Computed values

formula	space group	functional	result
ZrSBr	Pmmn	r2SCAN	distance of the first peak above the first inflection 2.8 eV
Ta8B11	Imm2	r2SCAN	width of the hyperbolic range of photon energy 0.00 eV; chroma C* 2; lightness L* 77; redness a* 0.00; yellowness b* 2; ratio of the second-greatest to the greatest of the three principal plasma energies 0.90